{"compound": "RhCa₂", "space_group": "Fm3̄m", "method": "r2SCAN", "density [g/cm³]": 3.74, "formation energy with respect to competing phases [meV per atom]": 118, "cohesive energy [eV per atom]": 3.43, "total DOS at the Fermi energy [per eV per atom]": 0.85}
{"compound": "L10 PtZn", "space_group": "P4/mmm", "method": "r2SCAN+rVV10", "E_form [eV per atom]": -0.63}
{"compound": "K₂BaMgP₂O₈", "space_group": "P3̄m1", "system": "(011̄1) face", "method": "r2SCAN", "valence band maximum below the vacuum level [eV]": 4.18}
{"compound": "LiAu5Zn2", "space_group": "Pbam", "method": "r2SCAN", "volume per atom [Å³/atom]": 15.9}
{"compound": "Ag₂SrGeSe₄", "space_group": "I4̄", "method": "HSE06", "volume per atom [Å³/atom]": 29.4}
{"compound": "BiRbO₂", "space_group": "C2/c", "method": "r2SCAN", "density [g/cm³]": 6.33, "formation energy with respect to competing phases [meV per atom]": -27, "cohesive energy [eV per atom]": 3.62}
{"compound": "Cu₂₀TaO₄₀As₇", "space_group": "P1", "method": "r2SCAN+U", "computed energy gap [eV]": 1.68}
{"compound": "Cd2SnGeP4", "space_group": "I-4", "method": "HSE06", "computed lowest direct bandgap [eV]": 1.47, "computed E_gap with SO coupling [eV]": 1.46}
{"compound": "IrHf₂", "space_group": "Pnma", "system": "(210) face", "method": "r2SCAN", "work function [eV]": 4.15}
{"compound": "orthorhombic BeSiN2", "space_group": "Pna21", "method": "evGW0 from r2SCAN", "minimum direct band gap (evGW0) [eV]": 7.77}
{"compound": "Ti2InN", "space_group": "P63/mmc", "method": "r2SCAN", "E_form [eV per atom]": -1.22}
{"compound": "HfCaN₂", "space_group": "R3̄m", "method": "r2SCAN, at 300 K with vibrations", "vibrationally corrected r²SCAN volume at 300 K [Å³/atom]": 13.14}